First-principles data

| compound | space group | system | functional | result | experiment |
|---|---|---|---|---|---|
| TiNb₂O₄ | Cm | - | r2SCAN+U | volumetric mass density 5.89 g/cm³; E_hull (compound itself excluded from the hull) 69 meV/atom; density of states at the Fermi level 0.18 per eV per atom | - |
| Sc₄Fe₇Si | P-3m1 | - | r²SCAN | volumetric mass density 5.67 g/cm³; E_hull (compound itself excluded from the hull) 14 meV/atom; cohesive energy of the solid 4.74 eV per atom; density of states at the Fermi level 0.51 per eV per atom | - |
| CuGe3 | P-3m1 | - | r²SCAN | volumetric mass density 5.89 g/cm³; E_hull (compound itself excluded from the hull) 22 meV/atom; cohesive energy of the solid 3.86 eV per atom; density of states at the Fermi level 0.10 per eV per atom | - |
| Li₂Ru₂Ge₂B | Cmcm | - | r²SCAN | volumetric mass density 7.18 g/cm³; E_hull (compound itself excluded from the hull) 102 meV/atom; cohesive energy of the solid 4.49 eV per atom; density of states at the Fermi level 0.29 per eV per atom | - |
| FeHfNS₂ | P3m1 | - | r2SCAN+rVV10 | volumetric mass density 5.97 g/cm³; E_hull (compound itself excluded from the hull) 158 meV/atom; cohesive energy of the solid 5.66 eV per atom | - |
| Ni3B7O13Br | F-43c | - | r²SCAN | volumetric mass density 4.16 g/cm³; E_hull (compound itself excluded from the hull) 7 meV/atom; cohesive energy of the solid 6.17 eV per atom | Ni3B7O13Br (orthorhombic boracite, Pca21): density = 4.1 g/cm³ (single crystal, measured density) |
| InHf₃N₅ | C2/m | - | r²SCAN | volumetric mass density 10.05 g/cm³; E_hull (compound itself excluded from the hull) 25 meV/atom; cohesive energy of the solid 6.50 eV per atom | - |
| LaRh | P6₃/mmc | - | r²SCAN | volumetric mass density 8.11 g/cm³; cohesive energy of the solid 5.50 eV per atom; density of states at the Fermi level 0.322 per eV per atom | - |
| LaSc₃InN₅ | P1 | - | r²SCAN | volumetric mass density 5.55 g/cm³; E_hull (compound itself excluded from the hull) 88 meV/atom; cohesive energy of the solid 5.78 eV per atom | - |
| Ba₁₁Ir₃O₁₈(O₂)₂ | C222₁ | - | r²SCAN | volumetric mass density 6.82 g/cm³; E_hull (compound itself excluded from the hull) 30 meV/atom; cohesive energy of the solid 5.15 eV per atom | - |
| YTi2O5 | Pmn21 | - | r2SCAN+U | volumetric mass density 4.30 g/cm³; E_hull (compound itself excluded from the hull) 71 meV/atom | - |
| TiBe | Pm-3m | - | GGA-PBEsol | volumetric mass density 3.85 g/cm³; E_hull (compound itself excluded from the hull) -1 meV/atom; density of states at the Fermi level 0.22 per eV per atom | - |
| TiMo₆Se₈ | P-1 | - | r²SCAN | volumetric mass density 6.67 g/cm³; cohesive energy of the solid 4.64 eV per atom | - |
| ZnInTe | Amm2 | - | r2SCAN+rVV10 | volumetric mass density 6.21 g/cm³; E_hull (compound itself excluded from the hull) 19 meV/atom; cohesive energy of the solid 2.62 eV per atom; density of states at the Fermi level 0.15 per eV per atom | - |
| Ag₃NiNbO₅ | P-1 | - | r2SCAN+U | volumetric mass density 6.73 g/cm³; E_hull (compound itself excluded from the hull) 12 meV/atom | - |
| Au₂GaSi₂ | R-3m | nonmagnetic calculation | r²SCAN | volumetric mass density 9.05 g/cm³; cohesive energy of the solid 3.71 eV per atom; density of states at the Fermi level 0.372 per eV per atom | - |
| Se₄Br₂ | C2 | - | r2SCAN+rVV10 | volumetric mass density 4.54 g/cm³; E_hull (compound itself excluded from the hull) 15 meV/atom; cohesive energy of the solid 2.34 eV per atom | - |
| Ti₃PbN | Pm-3m | - | r²SCAN | volumetric mass density 7.95 g/cm³; E_hull (compound itself excluded from the hull) 105 meV/atom; cohesive energy of the solid 5.16 eV per atom; density of states at the Fermi level 0.73 per eV per atom | - |
| Fe₄Mo₂O₉ | P-1 | - | r2SCAN+U | volumetric mass density 5.74 g/cm³; E_hull (compound itself excluded from the hull) 23 meV/atom | - |
| Mg₃W₇N₁₂ | P-31m | - | r²SCAN | volumetric mass density 11.32 g/cm³; E_hull (compound itself excluded from the hull) 2 meV/atom; cohesive energy of the solid 6.22 eV per atom; density of states at the Fermi level 0.02 per eV per atom | - |
| ferroelectric KH₂PO₄ | - | - | r²SCAN | volumetric mass density 2.33 g/cm³; E_hull (compound itself excluded from the hull) -23 meV/atom; cohesive energy of the solid 4.50 eV per atom | KH2PO4 (I-42d): density = 2.34 g/cm³ (single crystal, 293 K) |
| CaC₂As₂ | Pm | - | r2SCAN+rVV10 | volumetric mass density 4.08 g/cm³; E_hull (compound itself excluded from the hull) 47 meV/atom; cohesive energy of the solid 5.24 eV per atom; density of states at the Fermi level 0.09 per eV per atom | - |
| PtSi₃ | R-3m | - | r²SCAN | volumetric mass density 6.43 g/cm³; E_hull (compound itself excluded from the hull) 66 meV/atom; cohesive energy of the solid 5.20 eV per atom; density of states at the Fermi level 0.21 per eV per atom | - |
| Zr₂Ti₆Mn₆Fe₉Be | R-3m | - | r²SCAN | volumetric mass density 6.54 g/cm³; cohesive energy of the solid 4.52 eV per atom; density of states at the Fermi level 0.452 per eV per atom | - |
| Cr₂V₃N₃ | I4/mmm | - | r²SCAN | volumetric mass density 6.32 g/cm³; E_hull (compound itself excluded from the hull) 79 meV/atom; cohesive energy of the solid 5.36 eV per atom; density of states at the Fermi level 0.43 per eV per atom | - |
| Zn₅N₃ | P-3m1 | - | r²SCAN | volumetric mass density 5.62 g/cm³; E_hull (compound itself excluded from the hull) 43 meV/atom; cohesive energy of the solid 2.70 eV per atom; density of states at the Fermi level 0.08 per eV per atom | - |
| FeCoSb₂ | P-3m1 | - | r²SCAN | volumetric mass density 8.38 g/cm³; E_hull (compound itself excluded from the hull) 145 meV/atom; cohesive energy of the solid 3.61 eV per atom; density of states at the Fermi level 0.36 per eV per atom | - |
| Sm₂MgS₄ | Fd-3m | - | r²SCAN | volumetric mass density 4.14 g/cm³; E_hull (compound itself excluded from the hull) 60 meV/atom | - |
| V₂WO₇ | P2₁/c | - | r2SCAN+U+rVV10 | volumetric mass density 6.29 g/cm³; E_hull (compound itself excluded from the hull) 32 meV/atom | V2WO7 (monoclinic, C2): density = 5.41 g/cm³ (directly measured, not X-ray) |
| AlHf₃N₅ | C2/m | - | r²SCAN | volumetric mass density 9.40 g/cm³; E_hull (compound itself excluded from the hull) 18 meV/atom; cohesive energy of the solid 6.98 eV per atom | - |
| Li3MnAl3O7 | R3m | - | r2SCAN+U | volumetric mass density 3.73 g/cm³; E_hull (compound itself excluded from the hull) 49 meV/atom | - |
| NiAlAsSe | P3m1 | - | r2SCAN+rVV10 | volumetric mass density 5.23 g/cm³; E_hull (compound itself excluded from the hull) 146 meV/atom; cohesive energy of the solid 4.11 eV per atom; density of states at the Fermi level 0.22 per eV per atom | - |